Task: estimate the r2SCAN on HSE06 geometries result for the N–Y complex (N$_\text{O}$–Y$_\text{Zr}$) in m-ZrO$_{2}$ (q = -1, S = 1/2, 4-fold coordinated O site with a mean Zr–O distance of 2.21 Å, approximate C1 symmetry) (remark: this charge is never the stable one).
Answer: total spin-up minus spin-down population of the N atoms 0.80 electrons, total spin-up minus spin-down population of the O atoms 0.19 electrons, total spin-up minus spin-down population of the Y atoms 0.03 electrons and total spin-up minus spin-down population of the Zr atoms -0.02 electrons

Task: estimate the DD-PBE0 on HSE06 geometries result for the N–S complex (N$_\text{O}$–S$_\text{O}$) in ZnO (spin-1/2 center with charge +2 and roughly C1 symmetry).
Answer: total spin-up minus spin-down population of the N atoms 0.42 electrons, total spin-up minus spin-down population of the O atoms 0.12 electrons, total spin-up minus spin-down population of the S atoms 0.34 electrons and total spin-up minus spin-down population of the Zn atoms 0.12 electrons

Task: estimate the PBEsol on HSE06 geometries result for Ni incorporated on the Si sublattice (Ni$_\text{Si}$) in sinoite (Si$_{2}$N$_{2}$O) (spin-3/2 center with charge -1 and roughly C1 symmetry).
Answer: total spin-up minus spin-down population of the N atoms 0.82 electrons, total spin-up minus spin-down population of the Ni atoms 1.80 electrons, total spin-up minus spin-down population of the O atoms 0.27 electrons and total spin-up minus spin-down population of the Si atoms 0.11 electrons